compound, symmetry, system, method, remark, result
Ba2CoVO6, Fm-3m, -, WC, "doubtful: the run may have ended in a false, metastable or unconverged electronic or spin state", average volume per atom 12.1 Å^3/atom
CaPS3, R-3, "sheet, 4 layers", SCAN+rVV10, -, electron affinity χ 3.91 eV